Computed values

SnPbCu₂Te₄ [I4̄], +0.8% biaxial strain in the (100) plane | PBE+D3 | electronic density of states near the Fermi level (within about 0.2 eV): 0.561 states/eV per atom | strain-induced change in total energy: -0.457 meV per atom | mean biaxial stress (tension positive): 0.219 GPa
Mg5ZnSSe5 [Pm] | DFT-PBE | harmonic mean of the directional hole effective masses: 0.495 mₑ
Al₃As₂Sb [Pm] | DFT-PBE (remark: without LO-TO splitting) | ω_max(Γ): 360 1/cm
ZrBr4 [P2/c], +3% biaxial strain in the (001) plane, other dimensions held | r2SCAN+D3(BJ) (remark: doubtful) | conduction-band effective mass: 3.13 mₑ